[rev-vdW-DF2] the reaction (CH3)3CNH2(g) → 5/4 C(s) + 1/2 N2(g) + 11/4 CH4(g) (remark: not checked against measurements): electronic reaction energy = -0.53 eV, reaction free energy with each gas at 1 bar (200 °C) = -2.19 eV, reaction free energy with each gas at 1 bar (300 °C) = -2.48 eV, reaction free energy with each gas at 1 bar (400 °C) = -2.77 eV
[r²SCAN+rVV10//rev-vdW-DF2] reaction Ni(iPr-dad)2(g) + 2 SiH2I2(g) → NiSi2(s) + 2 CH3C(CH2)NH2(g) + 2 CH2CNH(g) + 3 C2H4(g) + 4 HI(g), iPr-dad: 1,4-diisopropyl-1,4-diazabutadiene (remark: this method missed its lab check, putting depositions too far uphill): electronic reaction energy = 8.18 eV, reaction free energy with each gas at 1 bar (200 °C) = 1.19 eV, reaction free energy with each gas at 1 bar (300 °C) = -0.12 eV, reaction free energy with each gas at 1 bar (400 °C) = -1.41 eV
[r²SCAN+rVV10//rev-vdW-DF2] the reaction MoOCl4(g) + 7/2 SiH2I2(g) → MoSi2(s) + 5/6 SiCl4(g) + 2/3 SiClI3(g) + H2O(g) + 5 HI(g) (remark: this method missed its lab check, putting depositions too far uphill): electronic reaction energy = -0.91 eV, reaction free energy with each gas at 1 bar (200 °C) = -2.48 eV, reaction free energy with each gas at 1 bar (300 °C) = -2.79 eV, reaction free energy with each gas at 1 bar (400 °C) = -3.10 eV
[RPBE//rev-vdW-DF2] reaction Ru(cymene)(tmm)(g) + 9 H2(g) + 3 NH3(g) → Ru(s) + 3 HCN(g) + 11 CH4(g), cymene: p-cymene, tmm: trimethylenemethane (remark: this method missed its lab check, putting depositions too far uphill): electronic reaction energy = -6.79 eV, reaction free energy with each gas at 1 bar (200 °C) = -7.55 eV, reaction free energy with each gas at 1 bar (300 °C) = -7.88 eV, reaction free energy with each gas at 1 bar (400 °C) = -8.18 eV
[optB88-vdW//rev-vdW-DF2] the reaction IrCp(CO)2(g) + 15/2 H2(g) → Ir(s) + 2 CO(g) + 5 CH4(g) (remark: this method missed its lab check, putting depositions too far uphill): electronic reaction energy = -4.86 eV, reaction free energy with each gas at 1 bar (200 °C) = -3.34 eV, reaction free energy with each gas at 1 bar (300 °C) = -3.24 eV, reaction free energy with each gas at 1 bar (400 °C) = -3.11 eV
[r²SCAN+rVV10//rev-vdW-DF2] reaction Co(iPr-dad)2(g) + SiHCl3(g) → CoSi(s) + 2 CH3CN(g) + C2H4(g) + 5 C2H2(g) + 2 H2(g) + 3 HCl(g) + 2 NH3(g), iPr-dad: 1,4-diisopropyl-1,4-diazabutadiene (remark: this method missed its lab check, putting depositions too far uphill): electronic reaction energy = 18.31 eV, reaction free energy with each gas at 1 bar (200 °C) = 7.23 eV, reaction free energy with each gas at 1 bar (300 °C) = 5.23 eV, reaction free energy with each gas at 1 bar (400 °C) = 3.23 eV
[rev-vdW-DF2] reaction 5/2 [AlCl3]2(g) + TiF4(g) + 7/2 H2(g) → TiAl(s) + 4 AlCl2F(g) + 7 HCl(g) (remark: this method missed its lab check, putting depositions too far uphill): electronic reaction energy = 10.06 eV, reaction free energy with each gas at 1 bar (200 °C) = 6.82 eV, reaction free energy with each gas at 1 bar (300 °C) = 6.18 eV, reaction free energy with each gas at 1 bar (400 °C) = 5.54 eV
[r²SCAN+rVV10//rev-vdW-DF2] reaction 12 NiSi2(s) + Ni(Me-amd)2(g) → Si3N4(s) + 13 NiSi(s) + 8 SiC(s) + 9 H2(g), Me-amd: N,N'-dimethylacetamidinate (remark: this method missed its lab check, putting depositions too far uphill): electronic reaction energy = -12.58 eV, reaction free energy with each gas at 1 bar (200 °C) = -17.67 eV, reaction free energy with each gas at 1 bar (300 °C) = -18.32 eV, reaction free energy with each gas at 1 bar (400 °C) = -18.99 eV
[rev-vdW-DF2] the reaction Rh(EtCp)(chd)(g) + 9/4 (CH3)3CNH2(g) → Rh(s) + 79/8 C2H4(g) + 9/4 HCN(g), chd: 1,3-cyclohexadiene (remark: this method missed its lab check, putting depositions too far uphill): electronic reaction energy = 10.91 eV, reaction free energy with each gas at 1 bar (200 °C) = 2.86 eV, reaction free energy with each gas at 1 bar (300 °C) = 1.38 eV, reaction free energy with each gas at 1 bar (400 °C) = -0.08 eV
[rev-vdW-DF2] reaction 3 Mo(C6H6)2(g) + 6 SiH2I2(g) → Mo3Si(s) + 6 C6H6(g) + SiI4(g) + 4 SiI2(g) + 6 H2(g) (remark: this method missed its lab check, putting depositions too far uphill): electronic reaction energy = -0.94 eV, reaction free energy with each gas at 1 bar (200 °C) = -6.46 eV, reaction free energy with each gas at 1 bar (300 °C) = -7.54 eV, reaction free energy with each gas at 1 bar (400 °C) = -8.62 eV
[RPBE//rev-vdW-DF2] the reaction W(C6H6)2(g) + 2 SiCl4(g) + 4 H2(g) → WSi2(s) + 2 C6H6(g) + 8 HCl(g) (remark: this method missed its lab check, putting depositions too far uphill): electronic reaction energy = 1.67 eV, reaction free energy with each gas at 1 bar (200 °C) = -0.62 eV, reaction free energy with each gas at 1 bar (300 °C) = -1.10 eV, reaction free energy with each gas at 1 bar (400 °C) = -1.58 eV
[r²SCAN+rVV10//rev-vdW-DF2] deposition of solid Mo from gaseous Mo(CH2CHCH2)4 and CH3OH by Mo(CH2CHCH2)4 + 2 CH3OH → Mo + 4 CH3CHCH2 + 2 HCHO, with all other species gaseous (remark: this method missed its lab check, putting depositions too far uphill): electronic reaction energy = 0.49 eV, reaction free energy with each gas at 1 bar (200 °C) = -2.68 eV, reaction free energy with each gas at 1 bar (300 °C) = -3.28 eV, reaction free energy with each gas at 1 bar (400 °C) = -3.86 eV
[r²SCAN+rVV10//rev-vdW-DF2] reaction 10/13 Al3Ta(s) + Ta(CH3)3Cl2(g) → 0.4103 Al4C3(s) + 23/13 TaC(s) + 1/3 [AlCl3]2(g) + 9/2 H2(g) (remark: this method missed its lab check, putting depositions too far uphill): electronic reaction energy = -1.92 eV, reaction free energy with each gas at 1 bar (200 °C) = -4.50 eV, reaction free energy with each gas at 1 bar (300 °C) = -4.87 eV, reaction free energy with each gas at 1 bar (400 °C) = -5.25 eV
[r²SCAN+rVV10//rev-vdW-DF2] reaction 3/2 NiAl(s) + Ni(EtCp)2(g) → 1/2 Ni5Al3(s) + 19/2 C(s) + 9/2 CH4(g) (remark: this method missed its lab check, putting depositions too far uphill): electronic reaction energy = -5.80 eV, reaction free energy with each gas at 1 bar (200 °C) = -7.83 eV, reaction free energy with each gas at 1 bar (300 °C) = -8.20 eV, reaction free energy with each gas at 1 bar (400 °C) = -8.55 eV
[optB88-vdW//rev-vdW-DF2] reaction Ru(acac)2(CO)2(g) + SiCl4(g) + 9 H2(g) → RuSi(s) + 5 C2H4(g) + 2 CO(g) + 4 HCl(g) + 4 H2O(g), acac: acetylacetonate (remark: this method missed its lab check, putting depositions too far uphill): electronic reaction energy = 5.17 eV, reaction free energy with each gas at 1 bar (200 °C) = 1.91 eV, reaction free energy with each gas at 1 bar (300 °C) = 1.09 eV, reaction free energy with each gas at 1 bar (400 °C) = 0.31 eV
[RPBE//rev-vdW-DF2] reaction Al(CH3)3(g) + 1/3 [CuCl]3(g) → Cu(s) + Al(CH3)2Cl(g) + CH3(g) (remark: this method missed its lab check, putting depositions too far uphill): electronic reaction energy = 0.51 eV, reaction free energy with each gas at 1 bar (200 °C) = 0.02 eV, reaction free energy with each gas at 1 bar (300 °C) = -0.06 eV, reaction free energy with each gas at 1 bar (400 °C) = -0.15 eV